First-principles data

| Formula | System | Theory | Remark | Harmonic freq. (intensity-weighted avg.) [cm-1] |
|---|---|---|---|---|
| (101) surface of α-cristobalite SiO₂ with 4.9 Q³ silanols/nm² | band of the umbrella of CH3 bonded to C (mixed with the wag of CH2 bonded to C and N; 8 modes per cell) at the reacting site after the step O-H* + Hf(NEt2)4 → O-Hf(NEt2)3* + HNEt2, cell area 1.6 nm² | rev-vdW-DF2 | such values missed their lab check in r2SCAN+rVV10; the product may have lower forms | 1344 |